We ran DFT-r2SCAN on V4MnRh5 in P4/mmm and found that its states at the Fermi level is 0.81 per eV per atom.
We ran DFT-r2SCAN on Cr5 Ga1 S8 in Cm and found that its electron effective mass is 2.10 electron masses.
We ran r2SCAN+rVV10 on La5Sb4As in I4/mmm and found that its absorption of a small sphere in water (400 to 700 nm) is 11 μm²/μm³ and its absorption of a small sphere in water (700 to 1350 nm) is 4.9 μm²/μm³.
When ScPt5B in P4/mmm is calculated with DFT-r2SCAN, the absorption of a small sphere in water (400 to 700 nm) is 9.0 μm²/μm³ and the absorption of a small sphere in water (700 to 1350 nm) is 5.9 μm²/μm³.
We ran DFT-r2SCAN on Be1 P4 Si2 Zn1 in I-4 and found that its hole mass (in the ab plane) is 0.46 m_e and its hole mass (along c) is 0.45 m_e.
When TiV5Ir2 in P-4m2 is calculated with DFT-r2SCAN, the permittivity at 633 nm (ε1) is -8.3 and the permittivity at 633 nm (ε2) is 40.
We ran r2SCAN+rVV10 shifted to the HSE06 gap on Cs3Ho3US8 in R-3m and found that its refractive index at 589 nm (across c) is 2.18 and its refractive index at 589 nm (along c) is 2.05.
When InSCl in P21/c is calculated with r2SCAN+rVV10 shifted to the HSE06 gap, the refractive index at long wavelengths is 2.17, the electronic permittivity is 4.70, the refractive index at 589 nm is 2.25, the birefringence at long wavelengths is 0.115, the birefringence at 589 nm is 0.125 and the Abbe number is 20.
When K3Pb2CeSe6 in C2/m is calculated with r2SCAN+rVV10, the colour CIELAB (L*) is 49, the colour CIELAB (a*) is 9, the colour CIELAB (b*) is -9 and the colour CIELAB (C*) is 12.
We ran DFT-r2SCAN on Ca2 O8 Ru3 in C2/m and found that its energy above hull is 35 meV/atom, its cohesive energy is 5.36 eV/atom and its density is 5.11 g/cm³.
When Cu2 F8 Sc1 in C2/m is calculated with DFT-r2SCAN, the nearest neighbours (Cu–F) is 1.86 Å and the nearest neighbours (Sc–F) is 2.00 Å.
We ran DFT-r2SCAN on Cu1 Mn1 N1 Ni2 in P4/mmm and found that its electrons per atom (filled shells, Mn 3d) is 5.5, its band centre from the Fermi level (filled shells, Mn 3d) is -3.17 eV, its electrons per atom (filled shells, Ni 3d) is 8.8, its band centre from the Fermi level (filled shells, Ni 3d) is -1.89 eV, its electrons per atom (filled shells, Cu 3d) is 9.8 and its band centre from the Fermi level (filled shells, Cu 3d) is -2.73 eV.
We ran r2SCAN+U+rVV10 on K2AgFeCl6 in P21/c and found that its mean spins with what they induce (Fe) is 5 μB.
When Al1 Ge1 Mo6 in Pm-3 is calculated with DFT-r2SCAN (remark: metallic, and in good metals electrons carry most of the heat), the electronic thermal conductivity by Wiedemann Franz at 300 K is 38 W/(m K), the bulk over shear modulus is 1.84, the longitudinal sound speed is 6.73 km/s, the transverse sound speed is 3.78 km/s, the mean sound speed is 4.20 km/s, the Debye temperature is 507 K and the minimum lattice thermal conductivity is 1.3 W/(m K).
When Bi3 Mg1 Sc5 in P6_3/mcm is calculated with DFT-r2SCAN, the magnetisation is 0.23 T and the spin polarisation at Fermi level is -13 %.
We ran DFT-r2SCAN on Ga3 Ru2 Sr2 in C2/m and found that its elastic constant (C46) is 7.5 GPa.
We ran r2SCAN+rVV10 on ordered K1.5Na0.5UTe3 in C2/m and found that its electrons per atom (filled shells, K 3p) is 6.0, its band centre from the Fermi level (filled shells, K 3p) is -14.24 eV, its electrons per atom (filled shells, U 6d) is 2.4, its electrons per atom (filled shells, U 5f) is 2.9, its band centre from the Fermi level (filled shells, U 5f) is -0.85 eV and its electrons per atom (filled shells, Te 5s) is 1.7.
When Li4PtHfO6 in C2 is calculated with DFT-r2SCAN, the mean Bader charge (Li) is 0.90 e, the mean Bader charge (Pt) is 1.45 e, the mean Bader charge (Hf) is 2.65 e and the mean Bader charge (O) is -1.29 e.
We ran DFT-HSE06 on Co1 F6 Zn1 in R-3 and found that its theoretical band gap is 3.6 eV.
We ran DFT-HSE06 on Cl1 O8 Se2 Y3 in Pnma and found that its theoretical band gap is 5.8 eV.
We ran DFT-r2SCAN on KZn4AsP2 in R-3m and found that its formation energy is -0.4 eV per atom.
We ran DFT-r2SCAN on Mg8Sb in I4/mmm and found that its states at Fermi level with spin-orbit coupling is 0.40 per eV per atom.
When Cu1 Si4 Ti2 in Cmcm is calculated with DFT-r2SCAN, the mean Bader charge (Ti) is 1.28 e, the mean Bader charge (Cu) is -0.26 e and the mean Bader charge (Si) is -0.58 e.
When Sr5Zn2Sn in I4/mcm is calculated with DFT-r2SCAN, the log moment slope with log volume is -1.95 and the hydrostatic bulk modulus is 25.3 GPa.